Simulation summary

Crystal & Case & Functional & Remark & Result \\
\hline
(101) face of alpha-cristobalite SiO$_{2}$ carrying 4.9 hydroxyls per square nanometre as single silanols & surface O atom (bonded to H and Si, and to Ru of the adsorbate; level with the adsorbate-free surface's top heavy atom) beside the adsorbed product of the step O-Ru(C5H5)* + O3 → O-Ru(C5H5O3)* (earlier: RuCp2 binds at O-H and loses Cp as CpH), coverage 0.61 per nm² & r²SCAN+rVV10 & the product may have lower forms & internuclear distance of the oxygen-hydrogen bond 0.97 Å; internuclear distance of the oxygen-silicon bond 1.66 Å; d(O–Ru_ads) 2.38 Å \\
hydroxyl-covered wurtzite-type ZnO(0001) bearing 5.6 bridge-bonded OH groups per square nanometer & surface O atom (bonded to H and Zn, and to Si of the adsorbate; donating an H bond to O; 0.5 Å above the adsorbate-free surface's top heavy atom) beside reacted SiH2I2 (split into SiH2 (on O) and 2 × I (on Zn)), coverage 0.92 per nm² & r²SCAN+rVV10 & the slab has an unscreened polarization field; other products may be lower & internuclear distance of the oxygen-hydrogen bond 1.01 Å; internuclear distance of the oxygen-zinc bond 2.08 Å; d(O–Si_ads) 1.67 Å; H···acceptor distance of the hydrogen bond donated to O 1.64 Å \\
bare bixbyite In2O3(111) & surface O atom (bonded to H and 3 In; 0.1 Å above the adsorbate-free surface's top heavy atom) beside reacted H2O2 (split into HO2 (on In) and H (on O)), coverage 0.56 per nm² & r²SCAN+rVV10 & other products may be lower & internuclear distance of the oxygen-hydrogen bond 0.96 Å; distance from O to its nearest bonded In neighbour 2.31 Å; largest bond length d(O–In) 2.35 Å \\
hydroxylated MgO(111) surface with 13.1 bridging OH groups per nm² & surface O atom (bonded to H and 3 Mg, and to In of the adsorbate; donating 2 H bonds to O; 0.2 Å above the adsorbate-free surface's top heavy atom) beside intact adsorbed InMe3, coverage 1.09 per nm² & r²SCAN+rVV10 & - & internuclear distance of the oxygen-hydrogen bond 0.97 Å; distance from O to its nearest bonded Mg neighbour 2.15 Å; largest bond length d(O–Mg) 2.21 Å; d(O–In_ads) 2.28 Å; shortest donated H···O hydrogen-bond length 2.10 Å \\
pristine copper (100) substrate & O atom (bonded to H and C) of intact adsorbed HCOOH, coverage 0.99 per nm² & r²SCAN+rVV10 & - & internuclear distance of the oxygen-hydrogen bond 1.00 Å; internuclear distance of the oxygen-carbon bond 1.31 Å; vertical offset Δz from the highest non-H atom of the pre-adsorption surface 3.0 Å \\
hydroxylated m-ZrO$_{2}$(001) slab with 7.5 bridge-bonded OH per nm² of surface & surface O atom (bonded to H and 2 Zr, and to Al of the adsorbate; 0.1 Å above the adsorbate-free surface's top heavy atom) beside the adsorbed product of the step O-H* + AlMe2Cl → O-AlMeCl* + CH4, coverage 0.93 per nm² & r²SCAN+rVV10 & the product may have lower forms & internuclear distance of the oxygen-hydrogen bond 0.96 Å; distance from O to its nearest bonded Zr neighbour 2.20 Å; largest bond length d(O–Zr) 2.34 Å; d(O–Al_ads) 1.96 Å \\
hydroxylated anatase TiO2(001), with 4.7 terminal OH per nm² & surface O atom (bonded to 2 H and Ti; donating 2 H bonds to Cl; 0.4 Å above the adsorbate-free surface's top heavy atom) beside intact adsorbed TiCl4, coverage 0.78 per nm² & r²SCAN+rVV10 & the real surface's full reconstruction is left out; a bond of the surface opens & internuclear distance of the oxygen-hydrogen bond 0.97 Å; internuclear distance of the oxygen-titanium bond 2.13 Å; shortest donated H···Cl hydrogen-bond length 2.51 Å \\
bare Si$_{0.5}$Ge$_{0.5}$(100) in the p(2×2) buckled-dimer reconstruction & O atom (bonded to H and C) of intact adsorbed HCOOH, coverage 0.82 per nm² & r²SCAN+rVV10 & one random arrangement of the alloy & internuclear distance of the oxygen-hydrogen bond 1.05 Å; internuclear distance of the oxygen-carbon bond 1.28 Å; vertical offset Δz from the highest non-H atom of the pre-adsorption surface 2.5 Å \\
bare SnO$_{2}$ rutile (110) surface & surface O atom (bonded to H and 2 Sn; level with the adsorbate-free surface's top heavy atom) beside reacted acetylacetone (enol) (split into C5H7O2 (on Sn) and H (on O)), coverage 0.78 per nm² & r²SCAN+rVV10 & other products may be lower & internuclear distance of the oxygen-hydrogen bond 0.97 Å; distance from O to its nearest bonded Sn neighbour 2.12 Å; largest bond length d(O–Sn) 2.13 Å \\